Calculations on an Al self-interstitial (Al_i) in Ru2Al3 in I4/mmm with DFT (r2SCAN) (remark: a host atom left its site as it relaxed) yield a relaxation volume V_rel calculated with a supercell of 245 lattice sites of 24.1 Å^3 and a nearest defect atom–Al distance of 2.26 Å.
Calculations on the gas-phase dissociative ionization e⁻ + HOCl → OH⁺ + Cl + 2 e⁻ with CCSD(T)//ωB97X-D3(BJ) (remark: not checked against measurements) yield a thermochemical onset at 0 K of 15.22 eV.
Calculations on CN adlayer on Si-terminated Mo3Si(110) (1.35 nm² cell) with rev-vdW-DF2 (remark: lies above a mixture of thinner and denser layers in rev-vdW-DF2) yield a Φ at 3.0 adsorbates per nm² of 5.24 eV and an average QTAIM (Bader) charge per adsorbate at 3.0 nm⁻² of -1.30 e.
With DFT (r2SCAN), we obtain for a pair of substitutional tantalum (replacing copper) and interstitial hydrogen atoms in Cu in Fm-3m (108-site supercell) (remark: not checked against measurements) a binding energy of the lowest-energy configuration found (positive = attractive) of 0.053 eV.
Calculations on clean RuAl(110) with adsorbed Cr(CO)6 (coverage 1.00 per nm², reacted: split into CrC5O5 (on Al and Ru) and CO (on Al and Ru), 2 Cr-C bonds opened and 1 Cr-O bond formed) with vdW-DF2 (remark: the same calculation in r2SCAN+rVV10 missed its lab check; other products may be lower) yield a ΔE_ads, reactive, from the gas phase (exothermic < 0) of -1.11 eV.
With r2SCAN ΔSCF, we obtain for a pair made of a C self-interstitial and a C self-interstitial (C_i–C_i) in cubic diamond (C) (charge 0, atom: C with 4 C at 1.56 to 1.62 Å, 2.4 Å from the defect) (remark: such values missed their lab check) a ΔBE(C 1s) vs. defect-free bulk of 0.20 eV, an initial-state C 1s binding-energy shift with respect to the pristine crystal of 0.40 eV and a screening contribution to the C 1s binding-energy shift with respect to the pristine crystal of -0.20 eV.
With DFT (r2SCAN), we obtain for GaAs (F-43m) with Mg on 3.12% of the Ga sites (6.9×10²⁰ cm⁻³) (periodic array of neutral dopants, at the undoped r2SCAN lattice) (remark: not checked against measurements) a theoretical strain-only band gap change ΔE_g on doping of -0.037 eV.
Calculations on an In atom (with a share of the trapped electrons; neighbours O at 2.09 and 2.35 Å; nearest metal Zn at 2.77 Å; 1.39 Å from the defect) at an O vacancy (charge 0; the missing O was bonded to 2 In and 2 Zn; nearest metals In at 1.4 Å, Zn at 1.8 Å, In at 2.4 Å, Zn at 2.8 Å and In at 3.8 Å) in amorphous InGaZnO4 with LAK ΔSCF on r2SCAN geometries (remark: not checked against measurements; a learned potential made the glass) yield an In 3d BE shift vs. mean In BE of the defect-free film of -0.20 eV.
With r2SCAN+rVV10, we obtain for Y replacing Ga at the 180° (10-10) DW in wurtzite-phase GaN (the zigzag inversion boundary IDB*, charge 0, one defect per 99 Å² of wall) a shortest bond length of Y at its most favorable position at the domain wall of 2.16 Å, a net Bader charge of Y at its preferred position at the wall of 2.00 e, a minimum Y bond length in the lower-energy domain of 2.17 Å and a QTAIM (Bader) net charge of Y in its favored domain of 1.99 e.
With transition-state theory on optB88-vdW//r2SCAN+rVV10, we obtain for the reaction MoCl5 → MoCl5* (between the inhibitors) at a full inhibitor layer of hexanethiol (bound by HexSH → C6H13S* + ½ H2; 6.1 per nm²), less one molecule per cell, on bare W(110) (1.48 nm² cell, gas at 10 Pa) (remark: not checked against measurements; each molecule is taken to wait as the bound ion; from a constrained structure, not a true saddle; the inhibitors move aside, over an unknown barrier; the reference layer relaxed to a lower form; the top may be a constrained point on the way into the layer; with estimated vibrations) a log10 of the backward rate constant (s⁻¹) at 400 °C of -8.3 and a log10 of the reaction probability per surface collision at 400 °C of -2.9.
With rev-vdW-DF2//r2SCAN+rVV10, we obtain for the etch step (*O)SiF3 + MeOH(g) → *OH + SiF3(OCH3)(g) (MeOH breaking the last Si-O back bond; once the site has reacted with 2 HF) on α-cristobalite SiO2(101) with 4.9 single silanols per nm² (1.63 nm² cell) (remark: r2SCAN+rVV10 missed its lab check on barriers; a higher saddle may lie on the way; the saddle covers only a later part of the step; the saddle covers only part of the step) a reverse barrier from the adsorbed products of 0.92 eV.
With CCSD(T) with measured sublimation enthalpies, we obtain for the reaction Ir(acac)(CO)2(g) + 9/2 O2(g) → Ir(s) + 6 CO2(g) + CO(g) + 7/2 H2(g) (acac: acetylacetonate) a ΔH(298 K) of reaction of -18.61 eV.
With PBEsol on HSE06 geometries, we obtain for a Si dangling bond (backed by two Si and one O) (charge +1; 1.0 Å into the Si from the Si/SiO2 interface at the channel's upper face; nearest its centre are Si at 0.0 Å, O at 1.6 Å and Si at 2.3 Å) in a stack of film of Hf0.5Zr0.5O2 on SiO2-covered Si(001) (remark: atoms' shifts narrowly missed their lab check; one small model of the interface) a defect-induced Si 2p XPS binding energy shift in the initial-state approximation for the one atom of the highest-valued of 3 types located 3.9 Å from the center of the defect of 0.35 eV and an initial-state Si 2p binding energy shift due to the defect, for a single atom 4.0 Å from the defect centre of 0.27 eV.
With ωB97X-D3(BJ), we obtain for gaseous AlCl2(NiPr2)⁻ (doublet, anion of: dichloro(diisopropylamido)aluminium) a length of the shortest bond between central Al and ligand Cl of 2.212 Å, a longest centre–ligand distance r_max(Al–Cl) of 2.224 Å, an interatomic distance d(Al-N) of 1.835 Å, a Cl–Al–Cl interatomic angle of 107 deg, a smallest angle subtended at aluminum by its chlorine and nitrogen neighbours of 108 deg and a maximum bond angle θ(Cl-Al-N) of 111 deg.
With LAK ΔSCF on r2SCAN geometries, we obtain for an O atom (bonded to 4 Al at 1.82 to 2.08 Å; 3.1 Å into the amorphous Al2O3 from the electrode's outer plane) in a stack of pair of Mo(110) electrodes separated by amorphous Al2O3 (remark: atoms' shifts narrowly missed their lab check; one small model of the interface; the stack has a lower, rebuilt form; the oxide's binding energies are probably too high) an O 1s CEBE (zero at E_F, scale calibrated to one measured line) of 531.35 eV.
Calculations on a Ta interstitial (Ta_i) in ZrO2 in P4_2/nmc with hybrid DFT (HSE06) (remark: a lower state may be missing; spin-orbit coupling matters here, and is left out; less sure for a partly filled d or f shell; the host's gap may be too narrow; this method missed its lab check) yield a charge-state transition level (3+/+) referenced to the VBM of 3.82 eV and a charge-state transition level (3+/+) under the CBM of 1.92 eV.